tetragonal niobium trialuminide (space group I4/mmm, #139), nickel-on-niobium substitution (Ni_Nb), Strukturbericht D0_22 | PBEsol (remark: not checked against measurements) | E_f − E_f,min for Ni sites, Al-rich limit bounded by zero native defect formation energy 0.00 eV | E_f − E_f,min for Ni sites, Nb-rich limit bounded by zero native defect formation energy 2.37 eV | E_f − E_f,min for Ni sites at mid-range chemical potentials 0.32 eV
NbSi2 (space group P6222), Ni on Nb's site | PBEsol (remark: not checked against measurements) | E_f − E_f,min for Ni sites, Nb-rich limit bounded by zero native defect formation energy 3.49 eV | E_f − E_f,min for Ni sites, Si-rich limit bounded by zero native defect formation energy 0.00 eV | E_f − E_f,min for Ni sites at mid-range chemical potentials 0.22 eV
orthorhombic titanium disilicide (space group Cmcm, #63), off-center Ni on Ti's site | r²SCAN (remark: not checked against measurements) | E_f − E_f,min for Ni sites, Ti-rich limit bounded by zero native defect formation energy 3.26 eV | E_f − E_f,min for Ni sites, Si-rich limit bounded by zero native defect formation energy 0.00 eV | E_f − E_f,min for Ni sites at mid-range chemical potentials 1.43 eV
cubic trimolybdenum silicide (space group Pm-3n, #223), nickel-on-silicon substitution (Ni_Si) | PBEsol (remark: not checked against measurements) | E_f − E_f,min for Ni sites, Mo-rich limit bounded by zero native defect formation energy 0.00 eV | E_f − E_f,min for Ni sites, Si-rich limit bounded by zero native defect formation energy 1.18 eV | E_f − E_f,min for Ni sites at mid-range chemical potentials 0.00 eV